Simulation summary

1. Zr8Ir3Rh3Co2 (Cm): HSEsol (remark: doubtful: it includes the strain energy of another functional's geometry) energy of mixing ΔE_mix (reference states: Zr4Rh3Co and Zr4Ir3Co, both in space group Pm) -10.66 meV/atom